PbCl2-type ytterbium dihydride was studied in r²SCAN, where its mean Bader basin volume (Yb) equals 15.6 Å³ and its mean Bader basin volume (H) equals 8.6 Å³.
Within r²SCAN, Al₁₆Co₇Ti₆ (Fm-3m, no. 225) is found to have a mean Bader basin volume (Ti) of 12.2 Å³, a mean Bader basin volume (Co) of 27.0 Å³ and a mean Bader basin volume (Al) of 8.5 Å³.